When an O atom (bonded to 2 In and 1 Ga; 2.54 Å from the defect) at interstitial H (charge +1; as a hydroxyl; nearest metals In at 2.7 Å, In at 2.7 Å, Ga at 2.9 Å, In at 3.6 Å and Ga at 4.0 Å) in low-density amorphous InGaZnO4 (5.53 g/cm³) is calculated with r²SCAN (remark: such values missed their lab check; a learned potential made the glass), the quadrupole coupling C_Q of ¹⁷O is 4.35 MHz and the field-gradient asymmetry η is 0.58.